1. Cu3AuSn2 (P-3m1): MS0 ΔE_f 0.06 eV/atom
2. RhPt2Zn (C2/m): DFT (PBEsol) N(E) within ~0.4 eV of E_F 0.728 states/eV per atom
3. LiAgCl2 (P-4m2): MGGAC conduction-band effective mass 0.45 m_e
4. CdNiC2O6 (R-3), biaxially strained by +2% in the (0001) plane: r2SCAN meta-GGA volume per atom 10.3 Å^3/atom
5. InAl2B2As5 (Imm2): HSE06 hybrid DFT ΔE_f -0.18 eV/atom
6. AgPt5 (C2/m): BLYP N(E) within ~0.2 eV of E_F 1.429 states/eV per atom
7. CdZn3Se2Te2 (Pm): PET-OMat-S (machine-learned potential) (remark: without LO-TO splitting) highest Γ-point phonon frequency 197 1/cm
8. YSc2InN4 (Pmmm), biaxially strained by +0.75% in the (010) plane: DFT (PBEsol) volume per atom 12.5 Å^3/atom
9. CaLu2AlO (P4/mmm): AM05 ΔE_f -1.30 eV/atom
10. ScInS2 (R-3m), biaxially strained by -1% in the (0001) plane: MACE-MPA-0+D3(BJ) (machine-learned potential) volume per atom 21.4 Å^3/atom
11. SrO2 (Immm), -2% [100] uniaxial strain: DD-r2SCANH theoretical bandgap 5.89 eV
12. AgCuAl4 (P4/mmm), cell parameters taken from AgCuGa4: HSE06 hybrid DFT (remark: doubtful: the k-mesh, or the interpolation on it, may be too coarse) N(E) within ~0.2 eV of E_F 0.256 states/eV per atom